First-principles data

Ti3Co2Ag3 in P-62m; PET-OMat-S (machine-learned potential); volume: 15.3 Å³ per atom
Sc$_{2}$AlN$_{3}$ in C2/m; PET-OMAD-S (machine-learned potential); lowest optical phonon at the zone centre (negative if imaginary): 162.5 cm⁻¹
ordered Si$_{0.5}$Ge$_{0.5}$ in P$\bar{3}$m1, +1.5% biaxial strain in the (0001) plane, other dimensions held; TPSS; energy relative to the unstrained cell: -1.565 meV/atom; mean in-plane stress, positive in tension: 3.029 GPa
IrGaS in Pmn21; PBEsol (remark: without LO-TO splitting); top optical phonon: 427 cm⁻¹
Sn$_{2}$Ge$_{2}$RuP$_{4}$ in P1; PBEsol (remark: doubtful); static permittivity: 24.8
HgGaBr$_{4}$ in P$\bar{1}$; rVV10; bulk modulus: 15 GPa
Ti$_{2}$In in Cmcm; optB88-vdW; volume: 18.4 Å³ per atom
LaYAgAl in P4mm, on the lattice of LaYAgZn; HSE06; density of states within about 0.2 eV of the Fermi level: 0.609 states/eV per atom; mean Fermi velocity: 3.556 10⁵ m/s
Ni$_{2}$AuAg in Fm$\bar{3}$m, on the lattice of Ni2AuSn; LDA; lowest optical phonon at the zone centre (negative if imaginary): 126.6 cm⁻¹
LiBaBi in P6$_{3}$/mmc, on the lattice of LiBaSb; SOGGA11-X; calculated smallest direct gap: 2.405 eV
HfZr$_{3}$C in Pm$\bar{3}$m, on the lattice of HfZr3O; HISS; density of states within about 0.2 eV of the Fermi level: 0.971 states/eV per atom
TaVIr$_{6}$Al$_{4}$ in I4/mmm, +2.4% uniaxial strain along [001]; PBEsol; density of states within about 0.4 eV of the Fermi level: 0.384 states/eV per atom; energy relative to the unstrained cell: 6.207 meV/atom; uniaxial stress, positive in tension: 6.083 GPa
Ir$_{4}$SeS$_{3}$F$_{4}$ in R3m; vdW-DF3-opt1; mean electron mass: 1.81 electron masses
ZnSiPSb in Cc; r2SCAN; lattice constant a: 8.096 Å; lattice constant b: 8.101 Å; lattice constant c: 6.800 Å; density: 4.488 g/cm³; mean distance to the nearest neighbour: 2.373 Å; β of the conventional cell: 125.2 °
SrRhGa in P4/nmm, -1.5% biaxial strain in the (001) plane; r2SCAN+SOC; density of states within about 0.2 eV of the Fermi level: 0.285 states/eV per atom; energy relative to the unstrained cell: 4.451 meV/atom; mean in-plane stress, positive in tension: -1.867 GPa
AlVO$_{4}$ in F$\bar{4}$3m; HSE06; volume: 20.8 Å³ per atom
Ru$_{3}$AlNi$_{2}$ in P3m1; PET-OMat-S (machine-learned potential); energy of formation: -0.08 eV per atom
RbMgSbI$_{6}$ in P312; AM05 (remark: doubtful); hole mass (harmonic mean over directions): 4.444 m_e
La$_{2}$Ni$_{3}$Ge in P$\bar{6}$m2, -1% biaxial strain in the (0001) plane; HSE06; density of states within about 0.2 eV of the Fermi level: 0.437 states/eV per atom; energy relative to the unstrained cell: 2.359 meV/atom; mean in-plane stress, positive in tension: -2.026 GPa
PdAg8 in I4/mmm; r2SCAN+rVV10; density of states within about 0.2 eV of the Fermi level: 0.245 states/eV per atom
In$_{3}$Al$_{2}$GaSb$_{6}$ in C2/m; PBEsol; lowest optical phonon at the zone centre (negative if imaginary): 40.67 cm⁻¹
Cd$_{2}$ZnTe$_{3}$ in P3m1; SevenNet-0 (machine-learned potential) (remark: without LO-TO splitting); top optical phonon: 157 cm⁻¹
CaLa$_{2}$SnO$_{6}$ in R3; HSE06; calculated band gap: 5.46 eV
IrSnTe$_{4}$ in C2/m, +3% uniaxial strain along [001]; PET-OMAD-S (machine-learned potential) (remark: without LO-TO splitting); top optical phonon: 163 cm⁻¹